We ran DFT (r2SCAN) on Zn2Ga2O5 (R3m) and found that its D_calc is 5.94 g/cm3, its energy relative to the most stable decomposition products is 89 meV atom⁻¹ and its cohesive energy is 4.38 eV per atom. We ran r²SCAN+rVV10 on AcAs (Fm-3m, No. 225) and found that its D_calc is 7.59 g/cm3, its energy relative to the most stable decomposition products is -429 meV atom⁻¹ and its cohesive energy is 5.23 eV per atom. When ScW2C3 (P63/mmc) is calculated with DFT (r2SCAN), the D_calc is 11.54 g/cm3, the cohesive energy is 7.38 eV per atom and the density of states at the Fermi level is 0.40 per eV per atom. Experimentally, FeVO4 (phase not stated) has a density of 3.65 g/cm³ (crystalline phase). We ran r²SCAN+U on FeVO4 (P-1, No. 2) and found that its D_calc is 4.73 g/cm3 and its energy relative to the most stable decomposition products is 31 meV atom⁻¹. We ran DFT (PBEsol) on Ba3Al4O9 (P-31c, No. 163) and found that its D_calc is 4.05 g/cm3 and its energy relative to the most stable decomposition products is 138 meV atom⁻¹. We ran DFT (r2SCAN) on KMgP7 (P212121, No. 19) and found that its D_calc is 1.97 g/cm3, its energy relative to the most stable decomposition products is 51 meV atom⁻¹ and its cohesive energy is 3.29 eV per atom. When ZnB4N4 (P-3m1, No. 164) is calculated with r²SCAN+rVV10, the D_calc is 3.09 g/cm3, the energy relative to the most stable decomposition products is 37 meV atom⁻¹, the cohesive energy is 6.33 eV per atom and the density of states at the Fermi level is 0.04 per eV per atom. We ran DFT (r2SCAN) on TiRuTe (F-43m, No. 216) and found that its D_calc is 8.08 g/cm3, its energy relative to the most stable decomposition products is 40 meV atom⁻¹ and its cohesive energy is 5.10 eV per atom.